Q: What does DD-r2SCANH give for K2TiO3 in Cmcm?
A: The difference between the lowest direct and fundamental band gaps (E_dir − E_g) in DD-r2SCANH is 0.00 eV.

Q: What does DD-r2SCANH with spin-orbit coupling give for BaB₂O₄ in P2₁/c, monoclinic?
A: The difference between the lowest direct and fundamental band gaps (E_dir − E_g) in DD-r2SCANH is 0.07 eV.

Q: What does DD-r2SCANH with spin-orbit coupling give for Li₃AuC₄ in R32, rhombohedral?
A: The difference between the lowest direct and fundamental band gaps (E_dir − E_g) in DD-r2SCANH is 0.58 eV.

Q: What does DD-r2SCANH with spin-orbit coupling give for HfNF in R3̄m, rhombohedral?
A: The difference between the lowest direct and fundamental band gaps (E_dir − E_g) in DD-r2SCANH is 0.00 eV.

Task: estimate the DD-r2SCANH with spin-orbit coupling result for BaCaIrH₅ in P4/nmm, tetragonal.
Answer: difference between the lowest direct and fundamental band gaps (E_dir − E_g) in DD-r2SCANH 0.14 eV

Task: estimate the DD-r2SCANH with spin-orbit coupling result for LiLuW₂O₈ in P2/c, monoclinic.
Answer: difference between the lowest direct and fundamental band gaps (E_dir − E_g) in DD-r2SCANH 0.09 eV

Q: What does DD-r2SCANH with spin-orbit coupling give for Li2PbGeS4 in I-42m?
A: The difference between the lowest direct and fundamental band gaps (E_dir − E_g) in DD-r2SCANH is 0.06 eV.

Task: estimate the DD-r2SCANH with spin-orbit coupling result for Si₃O₄BrCl₃ in C2, monoclinic.
Answer: difference between the lowest direct and fundamental band gaps (E_dir − E_g) in DD-r2SCANH 0.00 eV

Q: What does DD-r2SCANH with spin-orbit coupling give for GeS₂ in P4₂/nmc, tetragonal?
A: The difference between the lowest direct and fundamental band gaps (E_dir − E_g) in DD-r2SCANH is 0.22 eV.

Q: What does DD-r2SCANH with spin-orbit coupling give for SrTiN₂ in P4/nmm, tetragonal?
A: The difference between the lowest direct and fundamental band gaps (E_dir − E_g) in DD-r2SCANH is 0.00 eV.

Q: What does DD-r2SCANH give for NaBe(SO₄)(OH) in P2₁/c, monoclinic?
A: The difference between the lowest direct and fundamental band gaps (E_dir − E_g) in DD-r2SCANH is 0.10 eV.

Q: What does DD-r2SCANH with spin-orbit coupling give for β-LiAsSe₂?
A: The difference between the lowest direct and fundamental band gaps (E_dir − E_g) in DD-r2SCANH is 0.07 eV.

Task: estimate the DD-r2SCANH result for cubic NaMgF₃.
Answer: difference between the lowest direct and fundamental band gaps (E_dir − E_g) in DD-r2SCANH 0.45 eV

Task: estimate the DD-r2SCANH result for Ca2BeP2 in Ibam.
Answer: difference between the lowest direct and fundamental band gaps (E_dir − E_g) in DD-r2SCANH 0.29 eV

Task: estimate the DD-r2SCANH with spin-orbit coupling result for CsCuSe₄ in P2₁, monoclinic.
Answer: difference between the lowest direct and fundamental band gaps (E_dir − E_g) in DD-r2SCANH 0.18 eV

Q: What does DD-r2SCANH with spin-orbit coupling give for Li₂LuScO₄ in P2₁/m, monoclinic?
A: The difference between the lowest direct and fundamental band gaps (E_dir − E_g) in DD-r2SCANH is 0.00 eV.

Q: What does DD-r2SCANH give for Li2BeO2 in I-42d?
A: The difference between the lowest direct and fundamental band gaps (E_dir − E_g) in DD-r2SCANH is 0.00 eV.

Task: estimate the DD-r2SCANH result for NaLiCO₃ in P6̄2m, hexagonal.
Answer: difference between the lowest direct and fundamental band gaps (E_dir − E_g) in DD-r2SCANH 0.00 eV

Q: What does DD-r2SCANH with spin-orbit coupling give for ZnBeSe2 in I-42d?
A: The difference between the lowest direct and fundamental band gaps (E_dir − E_g) in DD-r2SCANH is 0.00 eV.

Q: What does DD-r2SCANH with spin-orbit coupling give for Mg₄CdS₅ in I4/mmm, tetragonal?
A: The difference between the lowest direct and fundamental band gaps (E_dir − E_g) in DD-r2SCANH is 0.92 eV.

Q: What does DD-r2SCANH with spin-orbit coupling give for SrCeN₂ in I4₁/amd, tetragonal?
A: The difference between the lowest direct and fundamental band gaps (E_dir − E_g) in DD-r2SCANH is 0.00 eV.

Task: estimate the DD-r2SCANH with spin-orbit coupling result for ScGa3N4 in Pm-3m.
Answer: difference between the lowest direct and fundamental band gaps (E_dir − E_g) in DD-r2SCANH 0.00 eV

Task: estimate the DD-r2SCANH with spin-orbit coupling result for LaI3 in Cmcm.
Answer: difference between the lowest direct and fundamental band gaps (E_dir − E_g) in DD-r2SCANH 0.32 eV

Task: estimate the DD-r2SCANH with spin-orbit coupling result for MgCd3Se4 in I-42m.
Answer: difference between the lowest direct and fundamental band gaps (E_dir − E_g) in DD-r2SCANH 0.00 eV